Formula	Case	Functional	Remark	Result
freestanding (001)-oriented film of θ-phase Al2O3 (C2/m, 2 cation layers thick)	indexed on a 11.8 × 2.9 × 5.6 Å cell, bare	PBEsol on r2SCAN+rVV10 geometries	not checked against measurements	energy of the crystal that it was cut from relative to the bulk α (corundum, R-3c) phase 94.7 meV per cation
gas-phase dissociation Te(OH)(OMe) → Te(OMe) + OH	-	r2SCAN-D4//ωB97X-D3(BJ)	not checked against measurements	bond dissociation energy (BDE) at 0 K 2.76 eV
low-density amorphous InGaZnO4 (5.24 g/cm³)	O atom (bonded to 2 In and 1 Zn; 3.45 Å from the defect) at an O vacancy holding one H (charge -1; as H on metal; the missing O was bonded to 1 In, 1 Ga and 1 Zn; nearest metals In at 1.5 Å, Ga at 1.7 Å, Zn at 1.9 Å, Zn at 3.4 Å and Zn at 3.4 Å)	r²SCAN	such values missed their lab check; a learned potential made the glass; metals trap two of the electrons, and in HSE06 such forms are almost never as stable as charge +1; the sign means little, as η is near 1	C_Q(¹⁷O) 5.27 MHz; EFG tensor asymmetry 0.93
the aqueous reaction HBr + Ga(OH)2(NHGa(OH)2(H2O))(H2O) → Ga(OH)2(NH2)(H2O) + GaBr(OH)2(H2O)	undissociated molecules at 1 mol/L in pure water, no explicit solvent	LC-ωPBE-D3(BJ)/SMD//B3LYP-D4	checked against only a few measurements	Δ_rG(25 °C) -81.8 kJ/mol